180° ferroelectric domain wall lying in the (31-40) plane of wurtzite GaN, array of kinks spaced 3.5 cells apart on an IDB*, wall moves as the kinks move, -3% equibiaxial strain in the (0001) plane
functional: HSE06 on r2SCAN+rVV10 geometries
remark: not checked against measurements; small changes of the gap are unreliable
theoretical electronic band gap (of a single domain, on the supercell's k-mesh): 3.3 eV
theoretical electronic band gap (with the walls, on the supercell's k-mesh): 3.4 eV
valence band maximum relative to that of a single domain: -0.03 eV
CBO relative to a single domain: 0.07 eV

polar orthorhombic HfO$_2$ (space group 29) with cation-site Sm at 18.8% and compensating O vacancies on 4.69% of the O sublattice, fully relaxed Hf$_{26}$Sm$_6$O$_{61}$ supercell, one special quasi-random structure
functional: r2SCAN+rVV10
remark: not checked against measurements; the polar phase is strongly distorted; 4f levels left out
theoretical electronic band gap (counting any defect levels): 4.3 eV

SnSe$_2$ (top)/GaSe (bottom) bilayer with antiparallel alignment and AbbA CbA stacking, site order bottom to top, uppercase = anion, coherently strained layers
functional: HSE06 on r2SCAN+rVV10 geometries
remark: not checked against measurements
theoretical electronic band gap: 1.2 eV

wurtzite AlN alloyed with Lu at 4.17% of the cation sites, fully relaxed Al$_{46}$Lu$_2$N$_{48}$ supercell, one special quasi-random structure
functional: hybrid DFT (HSE06)
remark: this method missed its lab check
theoretical electronic band gap (counting any defect levels): 5.5 eV

180° ferroelectric domain wall lying in the (10-10) plane of wurtzite InN, zigzag inversion domain boundary of IDB* type, (0001) biaxial strain of -4%
functional: HSE06 on r2SCAN+rVV10 geometries
remark: not checked against measurements; small changes of the gap are unreliable
theoretical electronic band gap (of a single domain, on the supercell's k-mesh): 0.7 eV
theoretical electronic band gap (with the walls, on the supercell's k-mesh): 0.7 eV
valence band maximum relative to that of a single domain: 0.00 eV
CBO relative to a single domain: 0.07 eV

wurtzite Al0.75Sc0.25N with La on 4.17% of the cation sites, stress-free, one quasi-random Al34Sc12La2N48 cell
functional: HSE06 on r2SCAN+rVV10 geometries
remark: this method missed its lab check
theoretical electronic band gap (counting any defect levels): 4.2 eV

bilayer van der Waals heterostructure of SnS$_2$ on HfS$_2$ with parallel AbC AbC stacking, site order bottom to top, uppercase = anion, coherently strained layers
functional: rev-vdW-DF2 with spin-orbit coupling
remark: not checked against measurements
theoretical electronic band gap: 1.1 eV

Zn+Hf co-substituted GaN in the zinc blende structure (cation site fractions: Zn 8.33%, Hf 8.33%), fully relaxed Ga$_{40}$Zn$_4$Hf$_4$N$_{48}$ supercell, one special quasi-random structure
functional: DFT (PBEsol)
remark: the same calculation in HSE06 missed its lab check
theoretical electronic band gap (counting any defect levels): 1.3 eV

wurtzite AlN with Sc on 41.7% of the cation sites, (0001) film at +2% biaxial strain, one quasi-random Al28Sc20N48 cell, uniform polarization reversal through the layered hexagonal structure
functional: HSE06 on r2SCAN+rVV10 geometries
theoretical electronic band gap (at the transition state): 2.3 eV

wurtzite GaN alloyed with Sc at 20.8% of the cation sites, zero stress, one Ga$_{38}$Sc$_{10}$N$_{48}$ SQS supercell, best unconstrained minimum-energy path found for switching 48 f.u.
functional: HSE06 on r2SCAN+rVV10 geometries
theoretical electronic band gap (at the transition state): 3.3 eV

polar orthorhombic Hf$_{0.5}$Zr$_{0.5}$O$_2$ (space group 29) with cation-site Sc at 6.25% and compensating O vacancies on 1.56% of the O sublattice, epitaxially strained to the (111) plane of the polar phase at +2% biaxial strain, in its own lowest-energy orientation, single Hf$_{15}$Zr$_{15}$Sc$_2$O$_{63}$ SQS
functional: HSE06 on r2SCAN+rVV10 geometries
remark: not checked against measurements
theoretical electronic band gap (counting any defect levels): 5.1 eV

wurtzite GaN with Ca on 12.5% of the cation sites and Hf on 12.5% of the cation sites, stress-free, one quasi-random Ga36Ca6Hf6N48 cell
functional: HSE06 on r2SCAN+rVV10 geometries
remark: this method missed its lab check
theoretical electronic band gap (counting any defect levels): 2.4 eV

layered hexagonal (held flat) Ga0.75Sc0.25N with compensating vacancies on 2.08% of the cation sites and compensating vacancies on 2.08% of the N sites, fully relaxed Ga$_{35}$Sc$_{12}$N$_{47}$ supercell, one special quasi-random structure
functional: HSE06 on r2SCAN+rVV10 geometries
remark: this method missed its lab check
theoretical electronic band gap (counting any defect levels): 1.7 eV

wurtzite AlN with Be on 4.17% of the cation sites and Sn on 4.17% of the cation sites, stress-free, one quasi-random Al44Be2Sn2N48 cell
functional: DFT (LDA)
remark: the same calculation in HSE06 missed its lab check
theoretical electronic band gap (counting any defect levels): 3.5 eV

wurtzite GaN alloyed with Sc at 8.33% of the cation sites, fully relaxed Ga$_{44}$Sc$_4$N$_{48}$ supercell, one special quasi-random structure
functional: r2SCAN+rVV10
remark: the same calculation in HSE06 missed its lab check
theoretical electronic band gap (counting any defect levels): 2.6 eV

AlN (wurtzite), In content 25% of all cation sites, In in alternate (0001) layers only, unstrained Al$_{36}$In$_{12}$N$_{48}$ supercell
functional: r2SCAN+rVV10
remark: the same calculation in HSE06 missed its lab check
theoretical electronic band gap (counting any defect levels): 2.5 eV